Computed values

formula, space group, system, method, remark, result
Cr₃Mo₅N₈, Pmm2, "neutral missing Cr atom (v_Cr) (site 2 of 2), supercell size: 32 atoms", HSE06 hybrid DFT, -, density of states within about 0.4 eV of the Fermi level 0.233 states/eV per atom; spin polarisation near the Fermi level 10.81 %; net spin moment of the cell 7.669 μB; largest spin moment on one atom 2.472 μB
Ga₂CuAu₄Sr, R-3m, -, DFT (PBEsol), -, density of states within about 0.2 eV of the Fermi level 0.391 states/eV per atom; shear modulus (Hill average) 24.88 GPa; Young's modulus (Hill average) 67.94 GPa; elastic constant C11 151.8 GPa; elastic constant C12 82.88 GPa; elastic constant C13 57.55 GPa
NiAuSn3, P21/c, "(100) surface, 13.1 Å film", r²SCAN+rVV10, -, work function 4.57 eV
CaCu2GeS4, I-42m, "(100) surface, 14.5 Å film", PBEsol+D3(BJ), doubtful: it includes the strain energy of another functional's geometry, surface energy 1.01 J/m2